MoMnFeAl [P4mm, tetragonal] | HSE06 | bulk elastic modulus 235 GPa
Mo5Ru3 [Cmmm, orthorhombic] | SCAN+rVV10 | atomic volume 15 Å^3/atom